Simulation summary

formula; space group; system; functional; result
YZnNiSn2; No. 119; keeping the YZnNiGe2 lattice; WC; density of states within about 0.2 eV of the Fermi energy 0.208 states/eV per atom
TaRuNiCu; No. 47; keeping the TaRuPtCu lattice; LDA (VWN); "density of states within about 0.2 eV of the Fermi energy 0.238 states/eV per atom; maximum site-projected spin moment 0.000 μ_B"
Sn2AsSe; No. 166; keeping the Sn2AsTe lattice; HSE06 hybrid DFT; "density of states within about 0.2 eV of the Fermi energy 0.504 states/eV per atom; average v_F 6.886 10⁵ m/s"
scandium monotelluride; No. 194; +0.8% biaxial strain parallel to (0001); r2SCAN meta-GGA; "density of states within about 0.2 eV of the Fermi energy 0.599 states/eV per atom; energy relative to the unstrained structure 0.864 meV/atom; average in-plane stress (tensile positive) 0.691 GPa"